Calculated properties

We ran HSE06 (partly with r2SCAN force constants) + T-matrix and Boltzmann transport on an Al atom occupying a Si lattice site in 4H-silicon carbide (4H polytype, Si(h) site, q = -1, no phonon-carrier scattering, defect concentration 1×10²⁰ cm⁻³, T = 300 K, RTA) (remark: the same calculation in r2SCAN missed its lab check on dopants that give free carriers; the defect's scattering is probably a little low) and found that its phonon frequency at 50% cumulative lattice thermal conductivity is 4.5 THz and its phonon mean free path at 50% cumulative thermal conductivity is 1000 nm. We ran HSE06 (partly with r2SCAN force constants) + T-matrix and Boltzmann transport on a substitutional Ge dopant in diamond (carbon) (neutral defects, 1 × 10²⁰ cm⁻³, 300 K, RTA) (remark: the same calculation in r2SCAN missed its lab check) and found that its phonon frequency at 50% cumulative lattice thermal conductivity is 5.6 THz and its phonon mean free path at 50% cumulative thermal conductivity is 720 nm. We ran r2SCAN + T-matrix and Boltzmann transport on a P atom occupying a Ga lattice site in alpha-gallium oxide (neutral defects, 1 × 10²⁰ cm⁻³, 300 K, RTA) (remark: this method missed its lab check) and found that its phonon frequency at 50% cumulative lattice thermal conductivity is 2.5 THz and its phonon mean free path at 50% cumulative thermal conductivity is 67 nm. We ran PBEsol (partly with r2SCAN force constants) + T-matrix and Boltzmann transport on Sn on P's site in zinc-blende AlP (space group F-43m) (charge -1, no free-carrier scattering, 1e20 defects/cm³, 300 K, relaxation-time approximation) (remark: the same calculation in r2SCAN missed its lab check on dopants that give free carriers; the defect's scattering is probably a little low) and found that its phonon frequency at 50% cumulative lattice thermal conductivity is 3.1 THz and its phonon mean free path at 50% cumulative thermal conductivity is 94 nm. When a H interstitial defect in zinc-blende gallium arsenide (-1 charge state, 1 × 10²⁰ defects per cm³, at 300 K within the relaxation time approximation, excluding scattering by free carriers) is calculated with HSE06 (partly with r2SCAN force constants) + T-matrix and Boltzmann transport (remark: the same calculation in r2SCAN missed its lab check on dopants that give free carriers; the defect's scattering is probably a little low; from a small supercell, whose images affect the defect strongly), the phonon frequency at 50% cumulative lattice thermal conductivity is 1.3 THz and the phonon mean free path at 50% cumulative thermal conductivity is 250 nm. When a Si atom occupying a Ga lattice site in indium gallium zinc oxide (space group R3m) (ordered host, 1×10²⁰ defects per cm³ in charge state +1, at 300 K, within the RTA, excluding free-carrier scattering) is calculated with r2SCAN + T-matrix and Boltzmann transport (remark: this method missed its lab check on dopants that give free carriers; the defect's scattering is probably a little low; the real, disordered material conducts heat much less well), the phonon frequency at 50% cumulative lattice thermal conductivity is 1.7 THz and the phonon mean free path at 50% cumulative thermal conductivity is 190 nm. When a Sr atom occupying an Al lattice site in alpha-alumina (BTE-RTA, T = 300 K, off-centre Sr with q = -1, n_def = 1 × 10^20 cm^-3, phonon–electron scattering omitted) is calculated with HSE06 (partly with r2SCAN force constants) + T-matrix and Boltzmann transport (remark: the same calculation in r2SCAN missed its lab check on dopants that give free carriers; the defect's scattering is probably a little low), the phonon frequency at 50% cumulative lattice thermal conductivity is 4.4 THz and the phonon mean free path at 50% cumulative thermal conductivity is 40 nm. When a H interstitial defect in wurtzite aluminum nitride (space group P6_3mc) (+1 charge state, 1 × 10²⁰ defects per cm³, at 300 K within the relaxation time approximation, excluding scattering by free carriers) is calculated with PBEsol (partly with r2SCAN force constants) + T-matrix and Boltzmann transport (remark: the same calculation in r2SCAN missed its lab check on dopants that give free carriers; the defect's scattering is probably a little low; rough, as an atom is too loosely held to be harmonic), the phonon frequency at 50% cumulative lattice thermal conductivity is 6.2 THz and the phonon mean free path at 50% cumulative thermal conductivity is 70 nm. When a Fe atom occupying a Mg lattice site in magnesium oxide (space group Fm-3m) (300 K, defect conc. 1E20/cm3, q = +1, 5 unpaired e⁻, relaxation-time approx., excl. free-carrier scattering) is calculated with HSE06 (partly with r2SCAN force constants) + T-matrix and Boltzmann transport (remark: the same calculation in r2SCAN missed its lab check on dopants that give free carriers; the defect's scattering is probably a little low; leaves out scattering by the defect's spin or reorientation), the phonon frequency at 50% cumulative lattice thermal conductivity is 6.0 THz and the phonon mean free path at 50% cumulative thermal conductivity is 33 nm. We ran r2SCAN + T-matrix and Boltzmann transport on a Mo atom occupying an In lattice site in zinc-blende indium phosphide (space group F-43m) (300 K, defect conc. 1E20/cm3, q = +1, 2 unpaired e⁻, relaxation-time approx., excl. free-carrier scattering) (remark: this method missed its lab check on dopants that give free carriers; the defect's scattering is probably a little low; leaves out scattering by the defect's spin or reorientation) and found that its phonon frequency at 50% cumulative lattice thermal conductivity is 1.3 THz and its phonon mean free path at 50% cumulative thermal conductivity is 540 nm.